DFT results

Ba₂V₂Se₂OF₂ (I4/mmm, tetragonal), +0.75% strain applied along the [100] axis / r2SCAN (remark: not the ground state) / c-axis length: 18.93 Å / density: 5.585 g cm⁻³ / average nearest-neighbour interatomic distance: 2.496 Å / minimum first-shell distance around F: 2.635 Å / longest F bond length in the first coordination shell: 3.040 Å / avg. transverse strain ε_T: -0.252 %